DFT results

C₁₆H₈N₂ (P1̄, triclinic) | DFT-HSE06 | calculated direct gap Eg^dir: 2.08 eV | calculated band gap including spin-orbit coupling: 2.00 eV